When CoPtPAs (Pmm2) is calculated with DFT-PBEsol, the electronic density of states near the Fermi level (within about 0.2 eV) is 0.600 states/eV per atom. We ran optB88-vdW on TiNbC2 (P4/mmm, #123) (biaxially strained by +4.5% in the (001) plane, cell otherwise fixed) and found that its electronic density of states near the Fermi level (within about 0.2 eV) is 0.362 states/eV per atom and its ⟨vF⟩ is 5.940 10⁵ m/s.